{"formula": "N1 Ta1", "sg": "P-6m2", "case": "brittle cleavage along a (10-10) sheet of F solutes occupying N lattice sites, WC-type structure, 2.95 F per nm² or 1 per 4 primitive cells of the plane, neutral cell, cut between atomic planes 1.70 Å apart, with N outermost on one side and Ta on the other", "xc": "PBEsol on rescaled r2SCAN geometries", "remark": "not checked against measurements; may be of another magnetic state; the clean faces are a reconstruction, which may need heat to form", "relaxed ΔW_sep per F atom (bulk-to-surface E_seg, negative if embrittling) [eV]": -4.60, "relative change in relaxed cleavage energy compared with the pristine crystal [%]": -52.3, "relaxed cleavage energy (sum over both faces) [J m⁻²]": 2.00}